Hf2Zr7 in P-62m, (10-10) surface, 7.5 Å film
functional: WC
remark: doubtful: it includes the strain energy of another functional's geometry
surface energy γ: 1.96 J m-2

tetragonal ZnCoMn2 in P4mm, no. 99, (110) face, 4.0 Å thick layer
functional: HISS
remark: doubtful: it includes the strain energy of another functional's geometry
surface energy γ: 0.39 J m-2

MgCdSTe in R3m, (11-20) surface, 6.5 Å film
functional: r2SCAN+D3(BJ)-ATM
surface energy γ: 0.46 J m-2

orthorhombic AlZn2PdPt2Ti3 in Amm2, no. 38, (010) face, 19.3 Å thick layer
functional: LDA
remark: doubtful: it includes the strain energy of another functional's geometry
surface energy γ: 2.76 J m-2

hcp Ru, (10-11) face, 6.1 Å thick layer
functional: HSEsol
remark: doubtful: it includes the strain energy of another functional's geometry
surface energy γ: 3.69 J m-2

UWC2 in Pnma, (001) surface, 16.5 Å film
functional: r2SCAN+D3(BJ)
surface energy γ: 3.58 J m-2

hexagonal BeLiAs in P6_3mc, no. 186, (11-20) face, 7.7 Å thick layer
functional: HSE06
surface energy γ: 0.84 J m-2

TaWN in P4/nmm, (100) surface, 4.6 Å film
functional: PBEsol
surface energy γ: 3.59 J m-2

orthorhombic GaPdMg in Pnma, no. 62, (100) face, 5.8 Å thick layer
functional: r2SCAN+rVV10+SOC
remark: doubtful: it includes the strain energy of another functional's geometry
surface energy γ: 1.27 J m-2

RhAu2Zn3 in P4/mmm, (110) surface, 4.3 Å film
functional: r2SCAN
surface energy γ: 1.24 J m-2

monoclinic InAgKCl6 in C2, no. 5, (100) face, 6.9 Å thick layer
functional: r2SCAN
surface energy γ: 0.15 J m-2

tetragonal CoTi4 in I4/m, no. 87, (100) face, 14.0 Å thick layer
functional: PBEsol
surface energy γ: 2.28 J m-2

hexagonal Rh3V in P6_3/mmc, no. 194, (0001) face, 6.4 Å thick layer
functional: PBEsol
surface energy γ: 2.67 J m-2

Cs2TlVSe4 in I-42m, (001) surface, 11.5 Å film
functional: PET-OMAD-S+D3(BJ) (machine-learned potential)
surface energy γ: 0.42 J m-2

tetragonal AuK5I4 in I4/mmm, no. 139, (110) face, 13.9 Å thick layer
functional: r2SCAN
surface energy γ: 0.11 J m-2

rhombohedral RhNaSe2 in R-3m, no. 166, (11-20) face, 3.8 Å thick layer
functional: LDA
remark: doubtful: it includes the strain energy of another functional's geometry
surface energy γ: 0.79 J m-2

rhombohedral Mn2MgF6 in R-3, no. 148, (0001) face, 10.1 Å thick layer
functional: r2SCAN+rVV10
surface energy γ: 0.20 J m-2

Mg2Y3Au3Zn in Amm2, (010) surface, 19.5 Å film
functional: PET-OMat-S (machine-learned potential)
surface energy γ: 1.09 J m-2

cubic InZnScY in F-43m, no. 216, (110) face, 7.5 Å thick layer
functional: HSE12s
remark: doubtful: it includes the strain energy of another functional's geometry
surface energy γ: 1.12 J m-2

monoclinic Ni5Pt2Fe2 in C2/m, no. 12, (001) face, 12.5 Å thick layer
functional: r2SCAN
surface energy γ: 1.70 J m-2

hexagonal Al2MgB6 in P6/mmm, no. 191, (10-10) face, 18.2 Å thick layer
functional: HSE06
remark: doubtful: it includes the strain energy of another functional's geometry
surface energy γ: 2.97 J m-2

ScAu5 in P-62m, (10-10) surface, 8.6 Å film
functional: PBEsol
surface energy γ: 1.18 J m-2

tetragonal GaSb in I-4m2, no. 119, (100) face, 13.6 Å thick layer
functional: HSEsol
remark: doubtful: it includes the strain energy of another functional's geometry
surface energy γ: 0.50 J m-2

monoclinic Sn2Ag3Au4 in C2/m, no. 12, (100) face, 17.5 Å thick layer
functional: PBEsol
surface energy γ: 0.83 J m-2

trigonal La2GdO3 in P-3m1, no. 164, (10-10) face, 9.2 Å thick layer
functional: SevenNet-l3i5 (machine-learned potential)
surface energy γ: 0.61 J m-2

tetragonal AuCuCs2Br6 in I4/mmm, no. 139, (100) face, 7.5 Å thick layer
functional: PBEsol
surface energy γ: 0.12 J m-2

rhombohedral BaNa4As2 in R-3m, no. 166, (10-11) face, 12.8 Å thick layer
functional: HSEsol
remark: doubtful: it includes the strain energy of another functional's geometry
surface energy γ: 0.42 J m-2

Ba2PbF6 in Immm, (001) surface, 19.2 Å film
functional: HSE06
surface energy γ: 0.45 J m-2

tetragonal ZnTl2SiTe4 in I-42m, no. 121, (100) face, 8.3 Å thick layer
functional: vdW-DF2
remark: doubtful: it includes the strain energy of another functional's geometry
surface energy γ: 0.21 J m-2

Rh3In in I4/mmm, (100) surface, 5.9 Å film
functional: PET-OMat-S (machine-learned potential)
surface energy γ: 1.76 J m-2

Ru2Co in P-6m2, (11-20) surface, 7.9 Å film
functional: HSEsol
remark: doubtful: it includes the strain energy of another functional's geometry
surface energy γ: 2.80 J m-2

rhombohedral AlGa2BAs4 in R3m, no. 160, (11-20) face, 9.6 Å thick layer
functional: r2SCAN
surface energy γ: 0.59 J m-2